Computed values

Q: What does SevenNet-0 (machine-learned potential) give for the Co$_8$Si(110) surface [I4/mmm, tetragonal] (5.2 Å film)?
A: The γ$_{surf}$ is 2.56 J m⁻².

Task: estimate the DFT (PBEsol) result for the Ti$_3$TaW$_4$(100) surface [Cmm2, orthorhombic] (6.3 Å film).
Answer: γ$_{surf}$ 3.15 J m⁻²

Q: What does SevenNet-l3i5 (machine-learned potential) give for the (11-20) surface of GaAl2BP4 [P3m1] (7.4 Å film)?
A: The γ$_{surf}$ is 0.48 J m⁻².

Task: estimate the AM05 result for the CuAu$_2$Te$_4$(110) surface [C2/m, monoclinic] (7.9 Å film).
Answer: γ$_{surf}$ 0.42 J m⁻²

Task: estimate the vdW-DF2 result for the Zr$_2$RhAu$_6$(001) surface [C2/m, monoclinic] (18.7 Å film) (remark: doubtful: it includes the strain energy of another functional's geometry).
Answer: γ$_{surf}$ 1.06 J m⁻²

Task: estimate the DFT-LDA result for the (100) surface of Sr2Cu2Zn [Immm] (6.3 Å film) (remark: doubtful: it includes the strain energy of another functional's geometry).
Answer: γ$_{surf}$ 0.83 J m⁻²

Q: What does vdW-DF-cx give for the BaAu$_2$ZnIn(100) surface [I-4m2, tetragonal] (9.0 Å film) (remark: doubtful: it includes the strain energy of another functional's geometry)?
A: The γ$_{surf}$ is 1.02 J m⁻².

Q: What does HSE06 hybrid DFT give for the Sn$_5$BiSe$_6$(010) surface [C2/m, monoclinic] (18.6 Å film) (remark: doubtful: it includes the strain energy of another functional's geometry)?
A: The γ$_{surf}$ is 0.22 J m⁻².

Task: estimate the r2SCAN meta-GGA result for the (100) surface of SrNiAgGe [P4/nmm] (7.9 Å film) (remark: doubtful: it includes the strain energy of another functional's geometry).
Answer: γ$_{surf}$ 0.79 J m⁻²

Q: What does EAM (force field) give for the Ti$_2$TaMo$_3$(11-20) surface [P3m1, trigonal] (6.8 Å film)?
A: The γ$_{surf}$ is 1.90 J m⁻².

Task: estimate the MACE-MPA-0 (machine-learned potential) result for the Nb$_2$CuZn$_3$(10-10) surface [P6$_3$/mmc, hexagonal] (13.0 Å film).
Answer: γ$_{surf}$ 1.65 J m⁻²

Q: What does HISS give for the (11-20) surface of In5As2Sb3 [R-3m] (8.2 Å film) (remark: doubtful: it includes the strain energy of another functional's geometry)?
A: The γ$_{surf}$ is 0.36 J m⁻².